Computed values

crystal  case  functional  result
zinc blende AlN with Be on 16.7% of the cation sites and Zr on 16.7% of the cation sites  stress-free, one quasi-random Al32Be8Zr8N48 cell  r²SCAN+rVV10  mean Bader charge of Al 2.48 e; mean Bader charge of Zr 2.26 e; mean Bader charge of Be 1.73 e; mean Bader charge of N -2.32 e
(Mg, Ge)-codoped AlN in the rocksalt structure (16.7% and 16.7% of cation sites, respectively)  stress-free, one quasi-random Al32Mg8Ge8N48 cell  r²SCAN+rVV10  mean Bader charge of Al 2.54 e; mean Bader charge of Ge 2.17 e; mean Bader charge of Mg 1.72 e; mean Bader charge of N -2.34 e
Fe-substituted AlN in the zinc blende structure, with a Fe cation site fraction of 8.33%  stress-free, one quasi-random Al44Fe4N48 cell  r²SCAN+rVV10  mean Bader charge of Al 2.49 e; mean Bader charge of Fe 1.50 e; mean Bader charge of N -2.41 e
zinc blende AlN with Ga on 16.7% of the cation sites and La on 16.7% of the cation sites  stress-free, one quasi-random Al32Ga8La8N48 cell  r²SCAN+rVV10  mean Bader charge of Al 2.48 e; mean Bader charge of La 1.80 e; mean Bader charge of Ga 1.59 e; mean Bader charge of N -2.22 e